Computed values

formula; symmetry; system; theory; remark; result
Cs2SI4; I4/mmm; -; HISS; -; lowest optical phonon at the zone centre (negative if imaginary) 18.57 cm⁻¹
NbVO5; No. 129; P = 6 GPa; CHGNet 0.3.0 (machine-learned potential); -; volume 13.2 Å³ per atom
Cu2P; No. 225; -; r2SCAN+rVV10; -; volume 13.3 Å³ per atom
Cs2Hg3Ti2S8; No. 2; -; GGA-PBEsol; -; volume 27.4 Å³ per atom
Al6Si5; R-3c; on the lattice of Al6Ge5; GW (G₀W₀@r2SCAN); -; computed smallest direct gap 1.082 eV
TiAg3; No. 194; (0001) in-plane biaxial strain of +2%, no out-of-plane cell relaxation; EAM (force field); without LO-TO splitting; top optical phonon 200 cm⁻¹
ScAsO4; P2/c; -; SevenNet-l3i5+D3(BJ) (machine-learned potential); without LO-TO splitting; top optical phonon 776 cm⁻¹
LaTaNbIr2; I-4m2; -; GGA-PBEsol; -; "density of states within about 0.2 eV of the Fermi level 0.645 states/eV per atom; shear modulus (Hill average) 55.04 GPa; Young's modulus (Hill average) 148.6 GPa; elastic constant C11 254.2 GPa; elastic constant C12 136.3 GPa; elastic constant C13 125.1 GPa"
ZnGaAsS; No. 160; +1.5% (0001) biaxial strain; GGA-PBEsol; -; "energy relative to the unstrained cell 3.863 meV/atom; mean in-plane stress, positive in tension 2.264 GPa"
In3Ga2P4Sb; No. 8; applied [100]–[010] shear of +2.25%; GGA-PBEsol; without LO-TO splitting; top optical phonon 353 cm⁻¹
MnP-type nickel monosilicide; -; +3% (001) biaxial strain; BEEF-vdW; -; "density of states within about 0.2 eV of the Fermi level 0.267 states/eV per atom; energy relative to the unstrained cell 16.66 meV/atom; mean in-plane stress, positive in tension 7.049 GPa"
CsYLuF7; No. 38; -; GGA-PBEsol; -; static permittivity 8.2
PdSnSeS2; No. 12; -; LDA; -; computed band gap 0.72 eV
InAl3Sb2P2; No. 156; uniaxially strained by +1.5% along [1-100]; GGA-PBEsol; -; volume 26.0 Å³ per atom
FeCo2Pb; No. 225; keeping the FeCo2Ge lattice; LDA; -; net moment 1.02 μB per atom
Li2ZnSnTe4; No. 121; -; GGA-PBEsol; -; energy of formation -0.50 eV per atom
Hf3Rh6Zn2Ga; No. 71; -; GGA-PBEsol; -; "density of states within about 0.4 eV of the Fermi level 0.454 states/eV per atom; shear modulus (Hill average) 44.90 GPa; Young's modulus (Hill average) 125.6 GPa; highest zone-centre vibration of the computed cell 206.6 cm⁻¹; energy of mixing from HfRh2Zn and HfRh2Ga in the Fm-3m structure -3.983 meV/atom; Poisson's ratio (Hill average) 0.398"
Y2ScAlN4; No. 160; -; PET-OMAD-S (machine-learned potential); without LO-TO splitting; top optical phonon 647 cm⁻¹
Sr2Pd3; No. 71; -; HSE; -; density of states within about 0.2 eV of the Fermi level 0.281 states/eV per atom
Li2CdSiSe2STe; No. 8; +2.4% (001) biaxial strain; HSE; -; computed smallest direct gap 2.510 eV
Tl2TaSI5; I4mm; -; MACE-MPA-0 (machine-learned potential); doubtful: it relaxed to a cell whose proportions differ from the given one's by over 8%; highest zone-centre vibration of the computed cell 498.2 cm⁻¹
ordered La5Mg0.5Cd0.5; No. 139; -; GGA-PBEsol; -; density of states within about 0.4 eV of the Fermi level 1.360 states/eV per atom
Sc3GeSe2; No. 71; -; TM; -; volume 20.3 Å³ per atom
SnSeTe; No. 156; -; HSE03; -; computed band gap 0.00 eV